Simulation summary

cobalt aluminum silicide Co2AlSi (Fm-3m), double counting: fixed, kelvin: 600 / r2SCAN+DMFT at 600 K with a fixed double counting, paramagnetic / paramagnet's gap by DMFT 0.0 eV
neodymium copper oxide Nd4Cu2O7 (C2/m), neutral missing O atom (VO), O-rich regime / DFT (r2SCAN) / defect formation energy 4.8 eV
tetraindium tritelluride (Pnnm) / the study of doping limits (r2SCAN+rVV10, against HSE06's band edges) / n-type doping limit below the conduction-band bottom -0.05 eV / p-type doping limit above the valence-band top 0.09 eV
intermetallic Nb6Pd7 (R-3m) / DFT (r2SCAN) / volume 16 Å³ per atom
magnesium aluminum oxide Mg7Al22O40 (Cm) / hybrid DFT (HSE06) / calculated least direct gap 4.75 eV / density 3.61 g/cm³ / energy above competing phases 31 meV/atom
Sr4Sn11MoO16 (P1) / r2SCANh / calculated band gap 1.6 eV
intermetallic NpAl4 (Imma) / DFT (r2SCAN) / density 6.03 g/cm³ / energy above competing phases -14 meV/atom / cohesive energy 4.06 eV/atom / states at Fermi level 0.28 per eV per atom [experiment: density 6.037 g/cm³ (X-ray density)]
Ga2AsSe (P4/mmm) / DFT (PBEsol) / bulk modulus 78 GPa
intermetallic Tb2Pt2Pb (P4/mbm) / DFT (r2SCAN) / energy of formation -1.2 eV per atom
Ti3Cu4Al2 (Cmcm) / DFT (r2SCAN) / bulk modulus 138 GPa
Ga2Si3O9 (P6_3/mcm) / DFT (r2SCAN) / electronic permittivity by r2SCAN 3.22
scandium nitride Sc2N (R-3m), (10-17) face / DFT (r2SCAN) / surface energy 1.5 J/m²
potassium pentafluorotellurate (Pbcm) / r2SCAN+rVV10 / energy of formation -2.6 eV per atom
NiCoAs2S2 (P2_1) / DFT (r2SCAN) / bulk modulus 123 GPa
In24CrSi23O72 (C2) / DFT (r2SCAN) / density 4.76 g/cm³ / energy above competing phases 86 meV/atom / cohesive energy 5.46 eV/atom
LiGa3As2Te2 (P-4m2), neutral missing Ga atom (VGa), Ga-rich regime / r2SCAN+rVV10 / defect formation energy 3.2 eV
CsTlF4 (Pbcm) / hybrid DFT (HSE06) / calculated band gap 4.6 eV
10H-silicon carbide (P3m1) / DFT (r2SCAN) / net moment 0.0 μB per atom
intermetallic Hf3Zr (P-6m2), (10-12) face / DFT (r2SCAN) / surface energy 1.9 J/m²
cotunnite HfO2 (Pnma) / DFT (r2SCAN) / energy of formation -3.7 eV per atom [experiment: HfO2 (phase not stated): formation enthalpy -1146 kJ/mol]
intermetallic Ta5Os (C2/m), (310) face / DFT (r2SCAN) / work function 4.7 eV
indium vanadium oxide In2V2O7 (C2/m) / r2SCAN+U+rVV10 / shear modulus 48 GPa / Young's modulus 130 GPa
L10 MnGa (P4/mmm) / DFT (r2SCAN) / energy of formation -0.2 eV per atom
ZrTi7O16 (P1) / r2SCANh / calculated least direct gap 3.73 eV / calculated band gap with spin-orbit coupling 3.73 eV / density 4.31 g/cm³ / energy above competing phases 22 meV/atom
NaGeSbTe3 (P3m1) / DFT (r2SCAN) / density 5.49 g/cm³ / energy above competing phases 34 meV/atom / cohesive energy 2.74 eV/atom [experiment: Ge0.5Na0.5Sb0.5Te1.5 (alloy, cubic, Fm-3m): density 5.64 g/cm³ (calculated from lattice parameters; quenched, metastable)]
vanadium silicide V7Si (I4/mmm) / DFT (r2SCAN) / elongation of the equilibrium shape 1 / flatness of the equilibrium shape 1.06 / mean surface energy of the equilibrium shape 2.64 J/m² / formation energy of a 5 nm particle 0.072 eV per atom / sphericity of the equilibrium shape 0.97 / share of the equilibrium shape on {001} 10.3 %
In8Ga16Al7SbO48 (C2), non-spin-polarized / r2SCANh / density 5.79 g/cm³
intermetallic Ta2Ni3Rh3 (Amm2) / DFT (r2SCAN) / volume 13 Å³ per atom
palladium telluride Pd3Te8 (R-3), (10-11) face / RPA, on RPBE's structures / adsorption energy of H in the RPA 0.41 eV
strontium tungsten oxide Sr3W2O9 (C2/c) / hybrid DFT (HSE06) / calculated least direct gap 4.45 eV / calculated band gap with spin-orbit coupling 4.39 eV / density 7.08 g/cm³ / energy above competing phases 29 meV/atom
Ag2CuGeSe4 (I-42m), (211) face / r2SCAN+rVV10 (remark: perhaps lowered by a distortion) / surface energy 0.5 J/m²
Sr2CdAs2 (Cmc21) / hybrid DFT (HSE06) / calculated band gap 1.3 eV